DFT results

Q: What does r2SCAN give for NbZnGa2 (space group I4/mmm)?
A: The density is 7.94 g/cc, the E_coh is 3.64 eV atom⁻¹ and the DOS at the Fermi level is 0.35 per eV per atom.

Q: What does r2SCAN+rVV10 give for Rb2HgS2 (space group Pbam, No. 55)?
A: The density is 4.53 g/cc, the energy relative to the most stable decomposition products is -55 meV per atom and the E_coh is 2.72 eV atom⁻¹.

Task: estimate the r2SCAN result for Rb2Br3ClF2 (space group P4mm, No. 99).
Answer: density 3.43 g/cc, energy relative to the most stable decomposition products 11 meV per atom and E_coh 2.57 eV atom⁻¹

Task: estimate the r2SCAN result for fluorite-type PbF2.
Answer: density 7.84 g/cc, energy relative to the most stable decomposition products -196 meV per atom and E_coh 4.08 eV atom⁻¹
Experimentally, PbF2 (Fm-3m) has a density of 7.763 g/cm³ (fluorite, single crystal, 291 K). Experimentally, PbF2 (phase not stated) has a cohesive energy of 3.51 eV per atom (heats of formation).

Task: estimate the r2SCAN result for TiRu3C (space group Pm-3m, No. 221).
Answer: density 9.39 g/cc, energy relative to the most stable decomposition products 131 meV per atom and DOS at the Fermi level 0.26 per eV per atom

Q: What does r2SCAN+D4 give for Bi2S3 (space group P63mc)?
A: The density is 6.46 g/cc and the energy relative to the most stable decomposition products is 31 meV per atom.
Experimentally, Bi2S3 (bismuthinite, Pnma) has a density of 6.57 g/cm³ (average for natural mineral samples).

Q: What does r2SCAN+rVV10 give for Cd3SnTe (space group P3m1)?
A: The density is 7.01 g/cc, the energy relative to the most stable decomposition products is 139 meV per atom, the E_coh is 2.06 eV atom⁻¹ and the DOS at the Fermi level is 0.27 per eV per atom.

Task: estimate the r2SCAN result for K2ThF6 (space group P-62m, No. 189).
Answer: density 4.95 g/cc, energy relative to the most stable decomposition products -28 meV per atom and E_coh 5.33 eV atom⁻¹
In the lab, it shows a density of 4910 kg/m³, or 4.91 g/cm³ (hexagonal).

Q: What does r2SCAN+rVV10 give for KAgTe2 (space group P4/mbm)?
A: The density is 5.10 g/cc, the energy relative to the most stable decomposition products is 98 meV per atom and the E_coh is 2.76 eV atom⁻¹.

Q: What does r2SCAN give for Nb2GaSb3 (space group P-4m2, No. 115)?
A: The density is 8.40 g/cc, the energy relative to the most stable decomposition products is 15 meV per atom, the E_coh is 4.21 eV atom⁻¹ and the DOS at the Fermi level is 0.25 per eV per atom.

Q: What does PBEsol give for Mo2TcH (space group P-3m1, No. 164)?
A: The density is 10.29 g/cc and the DOS at the Fermi level is 0.48 per eV per atom.

Q: What does r2SCAN+rVV10 give for Cs2AgCoF6 (space group Fm-3m)?
A: The density is 5.71 g/cc, the energy relative to the most stable decomposition products is -39 meV per atom and the E_coh is 3.95 eV atom⁻¹.